DFT results

Within ωB97M-V//r2SCAN+rVV10, butanal adsorbed on β-Si3N4(0001) with 6.0 NH2 and 6.0 NH per nm² (molecularly adsorbed at 0.67 per nm²) (remark: not checked against measurements; at best metastable, as a reacted form is lower in r2SCAN+rVV10) is found to have an adsorption energy (negative if bound) of -0.54 eV. A palladium substitutional (Pd_Al) in Al was studied in DFT-r2SCAN (remark: the same calculation in PBEsol missed its lab check), where its V_rel equals -3.9 Å³, its rate of change of formation energy with (111) in-plane biaxial tensile strain equals 26 meV/% and its strain derivative of the defect formation energy under uniaxial tension along [100] equals 8 meV/%. Within HSE06 on r2SCAN+rVV10 geometries, a bilayer of α-In2Se3 (fourfold side down) in AbBcA CbBaC stacking (bottom-up stacking notation, uppercase anions) (remark: not checked against measurements; a layer's own planes slip at some shifts, so it may keep its form only by symmetry) is found to have a calculated VBM–CBM gap of 0.20 eV. the gas-phase ligand exchange Rh(cod)Cp + AlH3 → RhH(cod) + AlH2Cp (cod: 1,5-cyclooctadiene) was studied in PBE0-D3(BJ)//ωB97X-D3(BJ) (remark: not checked against measurements; one step's saddle wasn't found in DFT), where its H(TS) − ΣH(isolated starting reactants) at 298 K for step 1 of 2 on the singlet path equals -0.1 kJ/mol. A Ti atom (bonded to 4 F) of gaseous titanium tetrafluoride (TiF4) (molecule in isolation) was studied in r2SCAN ΔSCF on r2SCAN+rVV10 geometries (remark: its calibration, in a metal, may not carry over; less sure for a transition metal in a compound), where its titanium 2p3/2 ionisation energy referred to the vacuum level and calibrated against one measured line equals 467.37 eV. Within rev-vdW-DF2//PBE0-D3(BJ), the gas-phase reaction Al(CH3CH(CH2)CH3)2F → Al(CH3CH(CH2)CH3)F + CH3CH(CH2)CH3 (remark: not checked against measurements) is found to have a molar enthalpy of reaction at 298 K of 303.1 kJ/mol. Within HSE06 on r2SCAN geometries, an O atom (bonded to 2 In, 1 Ga and 1 Zn; 2.73 Å from the defect) at interstitial H (charge -1; as a hydroxyl; nearest metals Zn at 2.1 Å, Ga at 2.4 Å, In at 2.5 Å, Zn at 2.6 Å and Zn at 2.7 Å) in a-InGaZnO4 (remark: such values missed their lab check; a learned potential made the glass; metals trap two of the electrons, and in HSE06 such forms are almost never as stable as charge +1; includes a lasting rearrangement of the glass) is found to have a ¹⁷O quadrupole coupling C_Q (eQV_zz/h) of -3.07 MHz. the aqueous conversion of [ZnCl(H2O)5]⁺ (octahedral, singlet) to [ZnCl(H2O)3]⁺ (tetrahedral, singlet) (stoichiometry completed with H₂O(l)) was studied in PBE0-D3(BJ)/SMD//B3LYP-D4 with no outer waters (remark: not checked against measurements), where its standard ΔG at 25 °C equals -1.0 kJ/mol. Within DFT-HSE06, a hydrogen–hydrogen defect pair (H_i–H_i) in hafnon (HfSiO4) (charge -1, spin 1/2, about C2 symmetry, nucleus: Si with 2 H at 1.58 Å and 4 O at 1.70 to 1.74 Å, 1.58 Å from the atom with the most spin) (remark: this charge is never the stable one) is found to have an atomic spin population (Voronoi partitioning) of 0.056 electrons, a s-orbital spin population in the atom's PAW sphere of -0.002 electrons, a p contribution to the site's PAW-sphere spin magnetisation of 0.031 electrons and a d-orbital spin population in the atom's PAW sphere of 0.038 electrons. Within r2SCAN-D4//ωB97X-D3(BJ), gaseous CuH(vtms) (name: hydrido(vinyltrimethylsilane)copper) (remark: not checked against measurements; the double hybrid and the other functionals disagree) is found to have an ionization energy without geometry relaxation of 8.32 eV. A C atom (in C4H14N3Zr; bonded to 3 H and N; one of 4 alike) of the adsorbed product of the step O-Zr(NMe2)3* + NH3 → O-Zr(NH2)(NMe2)2* + HNMe2 (earlier: Zr(NMe2)4 binds at O-H and loses NMe2 as HNMe2) on α-cristobalite SiO2(101) with 4.9 single silanols per nm² (coverage 0.61 per nm²) was studied in PBEsol ΔSCF on r2SCAN+rVV10 geometries (remark: not checked against measurements; the product may have lower forms), where its C 1s core-electron binding energy shift (ΔCEBE) from C attached to 3 H and one N in gaseous Zr(N(CH3)2)4 equals -0.22 eV. Within LAK ΔSCF on r2SCAN geometries, an O atom (of a hydroxyl; neighbours Zn at 2.02 Å (which has 4 O), In at 2.13 Å (5 O), In at 2.52 Å (6 O); H at 1.014 Å; 1.01 Å from the defect) at interstitial H (charge +1; as a hydroxyl; nearest metals Zn at 2.5 Å, In at 2.5 Å, Ga at 2.6 Å, Zn at 2.7 Å and Zn at 3.0 Å) in a-In–Ga–Zn–O with cation ratio In:Ga:Zn = 5:1:6 (remark: a learned potential made the glass; includes a lasting rearrangement of the glass; without the cell's charged background, about 0.2 eV higher per unit of positive charge) is found to have an O 1s BE shift vs. mean O BE of the defect-free film of 1.29 eV. An aluminum–vacancy defect pair (Al_Y–V_Y) in cubic Y2O3 (Ia-3, No. 206) (most stable configuration on the diffusion path) was studied in DFT-HSE06 (remark: a rival form or path lies close; not checked against measurements), where its min eig(Pij), elastic dipole tensor, q = -3, EF − E_VBM = 0 (positive for expansion) equals -6.2 eV, its intermediate principal double-force moment of the defect (elastic dipole, positive = expansive), charge -3, Fermi level at the top of the valence band equals 4.5 eV and its P1 in the -3 charge state for EF = Ev (elastic dipole principal values ordered P1 ≥ P2 ≥ P3, positive for dilatation of the crystal) equals 16.5 eV. the gas-phase dissociative electron attachment e⁻ + InMe(OMe)2 → InMe(OMe)⁻ + OCH3 was studied in PBE0-D3(BJ)//ωB97X-D3(BJ) (remark: not checked against measurements), where its thermochemical reaction threshold ΔE(0 K) equals 1.22 eV. Within ωB97M-V//r2SCAN+rVV10, HfI4 on a Si(100)-(2×1) slab whose dimers each hold one OH and one H, with all OH on the same side of the row (molecularly adsorbed at 0.85 per nm²) (remark: not checked against measurements) is found to have an adsorption energy (negative if bound) of -1.32 eV. (2,4-dimethylpentadienyl)(ethylcyclopentadienyl)ruthenium adsorbed on a full inhibitor layer of acetylacetone (enol) (bound by Hacac → C5H7O2* + ½ H2; 3.4 per nm²), less one molecule per cell, on clean TiN(100) surface (supercell area 1.78 nm², p_gas = 10 Pa) was studied in transition-state theory on optB88-vdW//r2SCAN+rVV10 (remark: not checked against measurements; its electronic state is in doubt; with estimated vibrations), where its log10 θeq of the intact molecule at 250 °C, neglecting reactions equals -8.5. Within DFT-HSE06, CaCu5-type YCu5 (P6/mmm) (remark: not checked against measurements) is found to have a Sharvin conductance per unit area through the (0001) plane of 0.961 ×10¹⁵ S/m², a Sharvin conductance per unit area through the (10-10) plane of 0.599 ×10¹⁵ S/m², a Sharvin conductance per unit area through the (11-20) plane of 0.631 ×10¹⁵ S/m², a Sharvin conductance per unit area through the (10-11) plane of 0.875 ×10¹⁵ S/m² and an orientation-averaged ballistic conductance per unit area of 0.773 ×10¹⁵ S/m². Within DFT (LDA), antipolar orthorhombic (Pbca) ZrO2 doped with 12.5 cat.% Cr, charge-compensated by oxygen vacancies on 3.12% of the O sites (stress-free, Zr28Cr4O62 SQS supercell, one configuration) (remark: not checked against measurements) is found to have an energy relative to the polar orthorhombic Pca2_1 phase of -2.6 meV per formula unit. the second intermediate in the aqueous cleavage of the Si-O bond of Si(OSiH3)2(OH)-OSiH3 (a cluster model of SiO2) by H2O2 (keeping its O-O bond) (3 further explicit waters, etchant at 1 mol/L, associative path; at this point: adduct) was studied in ωB97M-V/SMD//B3LYP-D4, where its Si(central)–O(leaving) Wiberg index equals 0.35, its intrinsic atomic orbital partial charge on the central silicon atom equals 1.87 e and its IAO charge on the leaving O equals -0.84 e. An O atom (bonded to 1 Ga and 3 Zn; 3.46 Å from the defect) at an O vacancy (charge +2; the missing O was bonded to 1 In, 1 Ga and 2 Zn; nearest metals Zn at 2.6 Å, Zn at 2.9 Å, Ga at 3.1 Å, In at 3.1 Å and In at 3.4 Å) in a-In–Ga–Zn–O with cation ratio In:Ga:Zn = 3:1:2 was studied in DFT-r2SCAN (remark: not checked against measurements; a learned potential made the glass; includes a lasting rearrangement of the glass; without the cell's charged background, about 0.2 eV higher per unit of positive charge; with the core hole its sign may differ), where its O 1s XPS binding energy shift (initial-state approximation) referenced to the mean of all O sites in the defect-free film equals 0.62 eV and its O 1s binding energy shift in the initial-state approximation, relative to the same atom without the defect equals -0.09 eV. A surface Ti atom (bonded to 6 Si, and to N of the adsorbate; 0.1 Å below the adsorbate-free surface's top heavy atom) beside adsorbed atomic N on clean C54-TiSi2(001) (surface concentration Γ = 0.64 nm⁻²) was studied in RPBE ΔSCF on r2SCAN+rVV10 geometries (remark: its lab check passed, but had no case like this; the thin slab distorts; the surface is metastable, as it has a lower form; its calibration, in a metal, may not carry over), where its Ti 2p3/2 core-level binding energy relative to EF (calibrated against one experimental peak) equals 453.89 eV. Zn-site Cu at the (111) ISF in cubic zinc selenide ZnSe (F-43m, No. 216) (charge state -1) was studied in DFT-r2SCAN, where its net atomic charge of Cu from Bader analysis, site nearest the fault plane equals 0.42 e, its dNN(Cu), site closest to fault plane equals 2.409 angstrom, its Bader charge on Cu in the bulk-like region far from the fault equals 0.41 e and its nearest-neighbor distance of Cu far from the fault equals 2.409 angstrom. Within DFT-r2SCAN, a phosphorus atom occupying an aluminum lattice site (P_Al) in α-Al2O3 (R-3c, No. 167) (charge +2, C3 symmetry, atom: the defect's P, with 6 O as neighbours) is found to have a highest single-atom vibrational wavenumber with all other atoms frozen of 566 cm^-1, an Einstein-oscillator wavenumber ν̃_E for one atom vibrating along its second-stiffest axis in an otherwise rigid lattice of 565 cm^-1 and an Einstein-oscillator wavenumber ν̃_E for one atom vibrating along its axis of smallest force constant in an otherwise rigid lattice of 542 cm^-1. Interstitial N in wurtzite GaN (P63mc) (charge 0, spin 1/2, about Cs symmetry, nucleus: Ga with 4 N at 1.97 to 2.07 Å, 3.41 Å from the atom with the most spin) was studied in PBEsol on HSE06 geometries, where its ⁶⁹Ga nuclear quadrupole coupling eQV_zz/h equals 15.2 MHz and its atomic spin population (Voronoi partitioning) equals -0.002 electrons. An N atom (bonded to 2 C and Ta; N-C 1.45 to 1.47 Å, N-Ta 2.06 Å) of intact adsorbed Ta(NMe2)5 on clean Ir(111) (surface concentration Γ = 0.98 nm⁻²) was studied in RPBE ΔSCF on r2SCAN+rVV10 geometries (remark: its lab check passed, but had no case like this; partly dissociated, with a bond stretched by over 18%), where its N 1s core-level binding energy relative to EF (calibrated against one experimental peak) equals 397.76 eV. Within DFT-HSE06, an yttrium–vacancy defect pair (Y_Al–V_Al) in aluminum nitride AlN (total magnetic moment 2 μB for q = -1 and 1 μB for q = -2, metastable configuration at q = -2) (remark: such energies were too low in their lab check) is found to have an Eem^vert (e⁻ capture, initial q = -1) of 2.42 eV, a Franck-Condon photoionization energy for electron release from charge -2 of 3.86 eV, a photon energy of vertical emission on hole capture at charge -2, if radiative of 1.73 eV and a vertical optical transition energy for hole ionization at q = -1 of 3.18 eV. Within LC-ωPBE-D3(BJ)/SMD//B3LYP-D4, the aqueous cleavage of the Si-O bond of SiF3-OB(OH)2 (a cluster model of borosilicate glass) by HF2⁻ (3 further explicit waters, etchant at 1 mol/L, associative path) (remark: this method missed its lab check) is found to have a free-energy change at 25 °C on going from the separated reactants to the fourth transition state (in which Si–O breaks and H is transferred) of -9.3 kJ/mol and a free energy of the product complex with respect to the isolated reactants at 25 °C of -58.8 kJ/mol. ZrO2, o-phase, Pbca, antipolar (epitaxial constraint: polar phase (111), biaxial strain +1%, orientation chosen by lowest energy for this phase) was studied in DFT-PBEsol (remark: not checked against measurements), where its shortest lattice parameter of the pseudocubic cell equals 5.053 angstrom, its intermediate-length cell edge in the pseudocubic setting equals 5.089 angstrom and its pseudocubic long-axis length equals 5.273 angstrom. an adsorbed platinum cluster of 2 atoms on the clean Ta-terminated θ-TaN(0001) surface (minimum-energy configuration found, non-reacted with the surface) was studied in DFT-PBEsol (remark: the same calculation in r2SCAN+rVV10 missed its lab check), where its average adatom–adatom binding energy per atom of the cluster, isolated-adatom reference (positive = attractive) equals -0.06 eV, its binding energy of one atom to the rest of the adsorbed cluster, relative to an isolated adatom (positive if bound) equals -0.11 eV and its E/atom above the bulk metal equals -1.26 eV. Within r2SCAN-D4//PBE0-D3(BJ), the gas-phase reaction Ca(mmp)2 → Ca(mmp) + mmp (mmp: 1-methoxy-2-methyl-2-propoxo) (remark: not checked against measurements) is found to have a ΔH_diss(298 K) of the bond of 429.7 kJ/mol. Within r2SCAN+rVV10, polar orthorhombic (Pca21) HfO2 with Ce on 6.25% of the cation sites ((111) film at -2% biaxial strain, one quasi-random Hf30Ce2O64 cell) is found to have an average Bader charge of Ce of 2.41 e, an average Bader charge of Hf of 2.73 e and an average Bader charge of O of -1.35 e. An O atom (bonded to 3 Ru of the surface; one of 2 alike) of reacted O2 (split into 2 × O (on Ru)) on clean Ru(0001) (surface concentration Γ = 0.99 nm⁻²) was studied in r2SCAN ΔSCF on r2SCAN+rVV10 geometries (remark: not checked against measurements; other products may be lower), where its work-function-corrected O 1s binding energy shift vs. O with 2 bonded H neighbours in H2O vapour (Φ of the adsorbate-free surface added) equals -4.70 eV, its initial-state component of the O 1s XPS chemical shift with respect to O coordinated by 2 H in gaseous H2O, after addition of the adsorbate-free substrate's work function equals 1.80 eV and its final-state (FS) term of the O 1s CLS (ref. O bound to 2 H in H2O gas, adsorbate-free surface WF added) equals -6.50 eV.